* monoclinic HfO2 (space group P21/c), C on O's site next to Si on Hf's site, charge +2, at a 3-fold site of O, C1 symmetry, atom: the defect's Si, with 4 O and 1 C as neighbours: DFT (r2SCAN) on-site IFC along the stiffest principal axis (rest of the lattice fixed) 38.3 eV/Å², middle eigenvalue of the on-site force-constant matrix with all other atoms held fixed 29.0 eV/Å², on-site IFC (softest axis, other atoms fixed) 18.7 eV/Å²
* 4H-carborundum, C$_\text{i}$–C$_\text{i}$ complex, 4H polytype, charge 0, Cs symmetry, atom: one of the defect's two C, with 2 C and 1 Si as neighbours: DFT (r2SCAN) on-site IFC along the stiffest principal axis (rest of the lattice fixed) 79.5 eV/Å², middle eigenvalue of the on-site force-constant matrix with all other atoms held fixed 49.6 eV/Å², on-site IFC (softest axis, other atoms fixed) 9.56 eV/Å²